Simulation summary

| Formula | Symmetry | Case | Method | Result |
|---|---|---|---|---|
| rhombohedral CsCd2BO3Cl2 | R32 | - | DFT (r2SCAN) | density 3.330 g/cm³; mean distance to the nearest neighbour 2.028 Å; lattice constant a 5.287 Å; lattice constant c 30.13 Å; mean distance from Cd to its 3 nearest neighbours 2.174 Å |
| LiLa2AuO2Te2 | P-4m2 | - | DFT (r2SCAN) | formation energy -2.28 eV/atom |
| orthorhombic ordered SrSe0.8Te0.2 | Immm | - | DFT (PBEsol) | volume 31.0 Å³/atom |
| trigonal ordered Sn0.0625Ge0.75Si0.1875 | P3m1 | +1.5% (0001) biaxial strain | DFT (r2SCAN) | volume 23.5 Å³/atom |
| monoclinic LuSbO4 | C2/m | - | hybrid DFT (HSE06) | calculated band gap 4.34 eV |
| rhombohedral HgGa4P4Se | R3m | - | DFT (r2SCAN) | lowest optical phonon at the zone centre (negative if imaginary) 23.44 cm⁻¹; lattice thermal conductivity across the c axis at 300 K 6.104 W/(m K) |
| monoclinic InAl2As2Sb | Pm | - | MACE-MPA-0 (machine-learned potential) | bulk modulus 57 GPa |
| tetragonal BaCa4Mg | P4/mmm | - | DFT (PBEsol) | resistivity from phonons at 300 K (in the basal plane) 39.43 μΩ cm; resistivity from phonons at 300 K (along c) 66.57 μΩ cm; electron-phonon coupling constant λ 0.335; electrons' mean free path at 300 K 6.252 nm |